DFT results

| Crystal | Space group | System | expt. | Functional | Remark | Result |
|---|---|---|---|---|---|---|
| Mn5Al3 | I4/mcm | - | - | r²SCAN | - | total magnetic moment per atom 2.19 Bohr magnetons per atom |
| Co3Ni5 intermetallic | P4/mmm | - | - | PBEsol | - | bulk elastic modulus 236 GPa |
| Co5Pt6 intermetallic | Immm | - | - | PBEsol | - | D(E) averaged from about 0.4 eV below to about 0.4 eV above E_F 1.224 states/eV per atom; spin polarization around the Fermi energy -44.36 %; G_Hill 85.73 GPa; VRH Young's modulus 227.3 GPa; largest atomic spin magnetic moment 1.931 Bohr magnetons; isotropic Poisson ratio (VRH) 0.326 |
| PdPtB | Cm | - | - | vdW-DF-cx | doubtful: it includes the strain energy of another functional's geometry | E_f -0.27 eV atom⁻¹ |
| Ti4CoAl3 intermetallic | Cm | +1% biaxial strain in the (001) plane, other dimensions held | - | SOGGA11 | - | theoretical band-gap energy 0.00 eV |
| MgCuAgZn6 intermetallic | Cm | -0.75% biaxial strain in the (010) plane | - | r²SCAN | - | cell parameter a 8.608 Å; b-axis lattice constant 3.952 Å; c 8.109 Å; volumetric mass density 7.492 g cm⁻³; mean NN distance 2.638 Å; shortest Mg–neighbor distance in the first coordination shell 2.701 Å |
| wurtzite magnesium selenide | - | -0.75% uniaxial strain along [11-20] | unstrained MgSe (zincblende, F-43m): band gap = 4.0 eV | HSE06 | - | theoretical smallest direct gap 3.666 eV; m_h* (harmonic average over directions) 0.582 m0; strain-induced change in total energy 0.214 meV per atom; uniaxial stress σ (positive in tension) -0.366 GPa |
| SmMn2Sn2 intermetallic | I4/mmm | on the lattice of SmMn2Ge2 | - | PBEsol | - | total magnetic moment per atom 1.88 Bohr magnetons per atom |